Simulation summary

With DFT-r2SCAN, we obtain for Pt at the Dy position in cubic Dy2O3 (Wyckoff position 24d, coordinated by 6 O at an average distance of 2.28 Å) a Bader charge on Pt for defect charge state q = +3 of 1.87 e, a Bader charge on Pt for defect charge state q = +2 of 1.72 e, a Bader charge on Pt for defect charge state q = +1 of 1.51 e, a Bader charge on Pt for defect charge state q = 0 of 1.17 e, a Bader charge on Pt for defect charge state q = -1 of 0.73 e and a Bader charge on Pt for defect charge state q = -3 of -0.19 e.

Calculations on an interstitial Ta atom in cubic BAs (space group F-43m) (net charge +1 e) with PBEsol (partly with r²SCAN force constants) + T-matrix (remark: not checked against measurements; from a small supercell, whose images affect the defect strongly) yield a ν_res, lowest resonant scattering frequency of phonons, sharp or broad, from phase shifts of 2.8 THz.

Calculations on an O atom (neighbours Ga at 1.83 Å (which has 4 O), In at 2.07 Å (6 O), In at 2.19 Å (5 O)) in amorphous mixed oxide of indium, gallium and zinc in the atomic proportions 2:3:1 (quenched sample no. 6, free of defects, convolved with a 1 eV broadening function, energies calibrated on the observed peak of ZnO) with r²SCAN with a full core hole (remark: such values missed their lab check; a learned potential made the glass) yield an O K-edge XANES peak energy (peak 5 of 5) of 544.5 eV.

Calculations on gaseous InMe2(NEtMe) (name: (ethylmethylamido)dimethylindium) with G0W0@ωB97X-D3(BJ)//ωB97X-D3(BJ) (remark: not checked against measurements) yield a vertical ionization energy from occupied level 2 (counted from the HOMO, degenerate levels as one) of 9.5 eV, a vertical ionization energy from occupied level 3 (counted from the HOMO, degenerate levels as one) of 9.9 eV, a vertical ionization energy from occupied level 4 (counted from the HOMO, degenerate levels as one) of 12.0 eV, a vertical ionization energy from occupied level 5 (counted from the HOMO, degenerate levels as one) of 12.6 eV, a vertical ionization energy from occupied level 6 (counted from the HOMO, degenerate levels as one) of 13.6 eV and a vertical ionization energy from occupied level 7 (counted from the HOMO, degenerate levels as one) of 13.8 eV.